Simulation summary

Fe5V3Zn2 (space group P4mm) by DFT (r2SCAN) → E_f -0.06 eV atom⁻¹
Y2ZrGeSe6 (space group P-1) by r²SCAN+rVV10 → E_f -1.57 eV atom⁻¹
Mn3S5Zr (space group C2/m) by r²SCAN+rVV10 → E_f -1.32 eV atom⁻¹
GdIn3O6 (space group R3) by DFT (r2SCAN) → E_f -2.27 eV atom⁻¹
LuCoC (space group P21/c) by DFT (PBEsol) → E_f -0.32 eV atom⁻¹
GeO3Pt (space group Pm) by DFT (r2SCAN) → E_f -1.23 eV atom⁻¹
CO2Zr2 (space group P21/m) by r²SCAN+rVV10 → E_f -2.62 eV atom⁻¹
Al2Cr3Ge (space group P-3m1) by DFT (r2SCAN) → E_f -0.07 eV atom⁻¹
Ga2N3Si (space group P31m) by DFT (r2SCAN) → E_f -0.71 eV atom⁻¹
Sb2Sn2Zn (space group P63/mmc) by r²SCAN+rVV10 → E_f 0.11 eV atom⁻¹
Al2HfNd (space group R3m) by DFT (r2SCAN) → E_f -0.36 eV atom⁻¹
Au2O5Pt (space group P21/m) by DFT (r2SCAN) → E_f -0.27 eV atom⁻¹
CuGaNiS3 (space group C2221) by DFT (r2SCAN) → E_f -0.61 eV atom⁻¹
CuSiZr2 (space group I41md) by DFT (r2SCAN) → E_f -0.60 eV atom⁻¹
AlF (space group P3) by DFT (r2SCAN) → E_f -2.52 eV atom⁻¹
NiPd7 (space group Fm-3m) by DFT (r2SCAN) → E_f 0.02 eV atom⁻¹